With PBE+D3(BJ), we obtain for In3Se2S (Cm) (-1% biaxial strain in the (100) plane) a lattice constant a of 20.18 Å, a lattice constant b of 3.947 Å, a lattice constant c of 9.326 Å, a density of 5.299 g/cm³, a mean distance to the nearest neighbour of 2.595 Å and a shortest distance from In to its first shell of neighbours of 2.540 Å.
Calculations on WReS4 (P-6m2) with r2SCAN+D3(BJ) yield a lattice constant a of 3.197 Å, a lattice constant c of 12.17 Å, a density of 7.683 g/cm³ and a mean distance to the nearest neighbour of 2.395 Å.
Calculations on La2Cu2Cr3O10 (I4/mmm) with PBE+U yield a lattice constant a of 3.916 Å and a lattice constant c of 25.46 Å.
Calculations on Cd8S7Se (P3m1) (+3% uniaxial strain along [1-100]) with LDA yield a lattice constant a of 4.178 Å, a lattice constant c of 26.57 Å, a density of 5.086 g/cm³, a mean distance to the nearest neighbour of 2.508 Å, a shortest distance from S to its first shell of neighbours of 2.494 Å and a longest distance from S to its first shell of neighbours of 2.517 Å.
With PBE+U, we obtain for Co3SiO5 (Pmn2_1) a lattice constant a of 6.702 Å, a lattice constant b of 4.509 Å and a lattice constant c of 6.540 Å.
With GGA-PBEsol, we obtain for a sheet of SnPt3S8 a lattice constant a of 7.121 Å, a mean distance to the nearest neighbour of 2.397 Å and a height between the outermost atoms of 2.614 Å.
Calculations on Ga4Se3S (P3m1) with PBE+D3(BJ) yield a lattice constant a of 3.726 Å, a lattice constant c of 15.80 Å, a density of 4.788 g/cm³ and a mean distance to the nearest neighbour of 2.436 Å.
With GGA-PBEsol, we obtain for PtNiCu3 (R3m) a lattice constant a of 2.609 Å, a lattice constant c of 30.85 Å, a density of 12.17 g/cm³, a mean distance to the nearest neighbour of 2.507 Å, a shortest distance from Pt to its first shell of neighbours of 2.609 Å and a longest distance from Pt to its first shell of neighbours of 2.656 Å.
With r²SCAN, we obtain for Cd3ZnS4 (Cm) (-1.2% uniaxial strain along [100]) a lattice constant a of 14.88 Å, a lattice constant b of 4.075 Å, a lattice constant c of 7.060 Å, a density of 4.629 g/cm³, a mean distance to the nearest neighbour of 2.437 Å and a shortest distance from Cd to its first shell of neighbours of 2.505 Å.
Calculations on BiSb (P21/m) with GGA-PBE yield a lattice constant a of 4.772 Å, a lattice constant b of 4.476 Å, a lattice constant c of 6.538 Å, a density of 7.894 g/cm³, a mean distance to the nearest neighbour of 2.994 Å and a β of the conventional cell of 94.88 °. Experiment gives BiSb (R-3m) a density of 8.392 g/cm³ (284.15 K, specific gravity of Bi-Sb alloy).
With rev-vdW-DF2, we obtain for WSnTe4 (P3m1) (at 4.5 GPa) a lattice constant a of 3.575 Å, a lattice constant c of 13.86 Å, a density of 8.799 g/cm³, a mean distance to the nearest neighbour of 2.876 Å, a shortest distance from Sn to its first shell of neighbours of 3.005 Å and a longest distance from Sn to its first shell of neighbours of 3.020 Å.
Calculations on Sr2TlAsI2 (P-6m2) (+1.5% biaxial strain in the (0001) plane) with GGA-PBE yield a lattice constant a of 4.635 Å, a lattice constant c of 12.86 Å, a density of 4.915 g/cm³, a mean distance to the nearest neighbour of 3.365 Å, a shortest distance from Sr to its first shell of neighbours of 3.177 Å and a longest distance from Sr to its first shell of neighbours of 3.583 Å.
Calculations on SnGe4SeTe4 (R3m) with rev-vdW-DF2 yield a lattice constant a of 4.218 Å, a lattice constant c of 53.69 Å, a density of 6.013 g/cm³ and a mean distance to the nearest neighbour of 2.859 Å.
Calculations on Ge3Si (R3m) with GGA-PBEsol yield a lattice constant a of 3.975 Å, a lattice constant c of 19.46 Å, a density of 4.603 g/cm³, a mean distance to the nearest neighbour of 2.419 Å, a shortest distance from Ge to its first shell of neighbours of 2.405 Å and a longest distance from Ge to its first shell of neighbours of 2.463 Å.
Calculations on BaSrZr2O6 (Amm2) (-0.5% uniaxial strain along [001]) with GGA-PBEsol yield a lattice constant a of 8.316 Å, a lattice constant b of 5.889 Å, a lattice constant c of 5.865 Å, a density of 5.821 g/cm³, a mean distance to the nearest neighbour of 2.208 Å and a shortest distance from Sr to its first shell of neighbours of 2.703 Å.
Calculations on hafnium titanate (P2_1/m) (at 1.5 GPa) with GGA-PBE yield a lattice constant a of 5.307 Å, a lattice constant b of 3.395 Å, a lattice constant c of 7.440 Å, a density of 7.405 g/cm³, a mean distance to the nearest neighbour of 1.985 Å and a shortest distance from O to its first shell of neighbours of 1.954 Å. In the lab, HfTiO4 (Pbcn) at ambient pressure shows a density of 7.21 g/cm³.
With GGA-PBE, we obtain for manganese sulfide (P6_3/mmc) (at 6 GPa) a lattice constant a of 3.360 Å, a lattice constant c of 5.772 Å, a density of 5.119 g/cm³, a mean distance to the nearest neighbour of 2.418 Å, a shortest distance from Mn to its first shell of neighbours of 2.418 Å and a longest distance from Mn to its first shell of neighbours of 2.418 Å. Experiment gives MnS (halite type, Fm-3m) at ambient pressure a density of 4.076 g/cm³ (X-ray density).
With GGA-PBE, we obtain for Cd3ZnSe4 (P3m1) a lattice constant a of 4.297 Å, a lattice constant c of 14.14 Å, a density of 5.277 g/cm³ and a mean distance to the nearest neighbour of 2.609 Å.
With GGA-PBE, we obtain for RbKCl2 (P4/mmm) (-1.6% uniaxial strain along [001]) a lattice constant a of 3.924 Å, a lattice constant c of 15.44 Å, a density of 2.730 g/cm³, a mean distance to the nearest neighbour of 3.370 Å, a shortest distance from K to its first shell of neighbours of 3.345 Å and a longest distance from K to its first shell of neighbours of 3.353 Å. Experimentally, unstrained K0.5Rb0.5Cl (alloy, rock salt, Fm-3m) has a density of 2.434 g/cm³ (300 K, X-ray density).
With GGA-PBEsol, we obtain for SnSiO4 (P2) (-2.4% biaxial strain in the (100) plane) a lattice constant a of 5.828 Å, a lattice constant b of 5.144 Å, a lattice constant c of 8.197 Å, a density of 4.307 g/cm³, a mean distance to the nearest neighbour of 1.721 Å and a shortest distance from Si to its first shell of neighbours of 1.626 Å.
With GGA-PBE, we obtain for Ru4GeSi3 (R3) (+1.5% uniaxial strain along [0001]) a lattice constant a of 6.701 Å, a lattice constant c of 8.473 Å, a density of 8.483 g/cm³, a mean distance to the nearest neighbour of 2.411 Å, a shortest distance from Si to its first shell of neighbours of 2.398 Å and a longest distance from Si to its first shell of neighbours of 3.043 Å.
With GGA-PBEsol, we obtain for Ge3Si3N8 (Pm) (+0.5% uniaxial strain along [001]) a lattice constant a of 7.851 Å, a lattice constant b of 3.005 Å, a lattice constant c of 7.897 Å, a density of 4.253 g/cm³, a mean distance to the nearest neighbour of 1.770 Å and a shortest distance from Ge to its first shell of neighbours of 1.820 Å.
With GGA-PBE, we obtain for BaHfMoO6 (F-43m) a lattice constant a of 8.066 Å, a density of 6.426 g/cm³ and a mean distance to the nearest neighbour of 2.057 Å.
With GGA-PBEsol, we obtain for TaVO5 (Pm) (at 3 GPa) a lattice constant a of 3.747 Å, a lattice constant b of 3.603 Å, a lattice constant c of 6.285 Å, a density of 6.197 g/cm³, a mean distance to the nearest neighbour of 1.817 Å and a shortest distance from O to its first shell of neighbours of 1.677 Å.